formula, symmetry, case, functional, remark, result, experiment
CNbTa, P-3m1, -, DFT (PBE), -, lowest ω_opt(Γ) (< 0 if imaginary) 74.43 cm^-1, -
lithium bismuthate, P21/c, lattice fixed to that of LiNbO3, DFT (r2SCAN), -, computed minimum direct band gap 1.230 eV, unstrained LiBiO3 (Pccn): band gap 1.63 eV
Mo2PtReS8, P3m1, -, DFT (r2SCAN), doubtful: it includes the strain energy of another functional's geometry, formation energy -0.5 eV atom⁻¹, -
Ge3SiSn2, P3m1, under biaxial strain of -1% in the (0001) plane, DFT-LDA, -, DOS within ~0.2 eV of EF 0.034 states/eV per atom; strain energy per atom 2.398 meV atom⁻¹; average in-plane stress (tensile positive) -1.541 GPa, -
Li2AgP, P63/mmc, at 4.5 GPa, DFT (PBE), -, DOS within ~0.2 eV of EF 0.074 states/eV per atom, -
B2MgO6Zr, R-3, -, DFT (PBEsol), -, V/N 10 A^3/atom, -
Co3Fe2Pt3, P4mm, -, DFT (PBEsol), -, DOS within ~0.2 eV of EF 0.813 states/eV per atom; spin polarisation in the vicinity of the Fermi level -37.71 %; max. atomic spin moment ms 2.886 Bohr magnetons, -
BiMn2VO7, Cm, -, WC, -, computed energy gap 0.6 eV, -
LiS2Ta, P63/mmc, -, DFT (PBE), -, formation energy -1.1 eV atom⁻¹, -
As3GaIn2, Imm2, under biaxial strain of +2% in the (001) plane, PBE+D3, without LO-TO splitting, highest optical phonon frequency at Γ 257 cm^-1, -
Cd3Y, Fm-3m, at p = 3 GPa, r²SCAN+rVV10, -, DOS within ~0.2 eV of EF 0.286 states/eV per atom; ⟨vF⟩ 9.264 10⁵ m/s, -
A15 Mo3Os, Pm-3n, under biaxial strain of +1.2% in the (001) plane, DFT (PBEsol), without LO-TO splitting, highest optical phonon frequency at Γ 282 cm^-1, -
Ti2PN, P4/mmm, -, DFT (PBE), -, lattice parameter a 3.295 Å; unit-cell parameter c 4.677 Å; D_calc 4.601 g/cc; average nearest-neighbor distance ⟨dNN⟩ 2.330 Å; shortest center-to-vertex distance in the Ti coordination polyhedron 2.330 Å; longest Ti–neighbour distance in the first coordination sphere 2.339 Å, -
MgPbSSe, R3m, -, GW (G0W0 from PBE), -, computed energy gap 1.3 eV, -
GeTa, F-43m, -, PW91, -, V/N 25 A^3/atom, -
O6PbSr2Zr, Fm-3m, at p = 7.5 GPa, DFT (r2SCAN), -, lattice parameter a 8.250 Å; D_calc 6.738 g/cc; average nearest-neighbor distance ⟨dNN⟩ 2.216 Å; shortest center-to-vertex distance in the Pb coordination polyhedron 2.091 Å; longest Pb–neighbour distance in the first coordination sphere 2.091 Å; relative change in volume ΔV/V0 -4.425 %, -
Au2In6Sn, P-3m1, P3m1 order with 17% unlike pairs, DFT (PBE), doubtful: it includes the strain energy of another functional's geometry, relative energy vs. the P-3m1 ordering with 33% heteroatomic pairs -1.560 meV atom⁻¹, -
Li2TaNbO6, R3, -, MACE-MPA-0 (machine-learned potential), -, V/N 11 A^3/atom, -
FeLaO6Sb2, R3, -, SCAN, -, computed energy gap 1.4 eV, -
PbCdS2, R-3m, -, DFT (PBE), -, D_calc 6.704 g/cc; average nearest-neighbor distance ⟨dNN⟩ 2.829 Å; lattice parameter a 4.067 Å; unit-cell parameter c 19.91 Å; mean bond length between the S site and its 6 nearest neighbours 2.878 Å, -
Bi2Br3P3Sb2, Cm, -, DFT (r2SCAN), doubtful: it includes the strain energy of another functional's geometry, formation energy 0.0 eV atom⁻¹, -
LiPtCd2, Fm-3m, -, DFT (PBEsol), doubtful, D_calc 10.64 g/cc, -
MnO6Sr2Ti, P4/mmm, under biaxial strain of -1.6% in the (001) plane, DFT (PBEsol), not the ground state, strain perpendicular to the (001) plane 0.999 %, -
gallium(II) selenide, -, 2D form, PW91, -, electron affinity (EA) 4.1 eV, -